Simulation summary

Task: estimate the RPBE on r2SCAN geometries result for K migration by the vacancy mechanism in RhSi (Pnma) (on Si's site, paired with a vacancy of Si, axes b < a < c, rich limits set by the pure elements or spontaneous vacancies, ignoring other compounds) (remark: the same calculation in r2SCAN missed its lab check; diffusion in real samples may be far faster).
Answer: activation energy for diffusion including vacancy formation in the rhodium-rich limit 1.70 eV and activation energy for diffusion including vacancy formation in the silicon-rich limit 3.28 eV

Task: estimate the r²SCAN result for vacancy-mediated migration of Zn in niobium monocarbide (NbC) (Fm-3m) (Nb-site species + V_Nb pair, chemical-potential range cut off by elemental precipitation or spontaneous vacancies, stability against other compounds not imposed) (remark: this method missed its lab check; diffusion in real samples may be far faster).
Answer: activation energy for diffusion including vacancy formation in the niobium-rich limit 7.41 eV and activation energy for diffusion including vacancy formation in the carbon-rich limit 7.35 eV